First-principles data

TaAl5 (Amm2) by HSE06 → enthalpy of formation -0.1 eV atom⁻¹
Zr2Nb2CN3 (Cmmm) by r²SCAN → enthalpy of formation -1.4 eV atom⁻¹
monoclinic Pd5Ge (No. 12) by PBEsol → enthalpy of formation -0.3 eV atom⁻¹
triclinic As4O7 (No. 2) by HSE06 → enthalpy of formation -1.1 eV atom⁻¹
tetragonal TiTaC2 (No. 99) by r²SCAN → enthalpy of formation -1.0 eV atom⁻¹
tetragonal Si3Ge2Sn (No. 119) by r²SCAN → enthalpy of formation 0.1 eV atom⁻¹
tetragonal ordered K0.5Rb0.5MgBi (No. 99) by r²SCAN → enthalpy of formation -0.6 eV atom⁻¹
K2Pt3Se4 (Fmmm) by PBEsol → enthalpy of formation -0.6 eV atom⁻¹
orthorhombic Mo3Ru2Cu3 (No. 38) by r²SCAN (remark: doubtful: it includes the strain energy of another functional's geometry) → enthalpy of formation 0.3 eV atom⁻¹
tetragonal AlP (No. 136) by PBEsol → enthalpy of formation -0.5 eV atom⁻¹; vs experimental value: AlP (F-43m): formation enthalpy = -39.8 kcal/mol (298 K)
orthorhombic Ti2TaAl3 (No. 47) by r²SCAN-L → enthalpy of formation -0.4 eV atom⁻¹
tetragonal Ta3MoW4 (No. 123) by r²SCAN → enthalpy of formation -0.1 eV atom⁻¹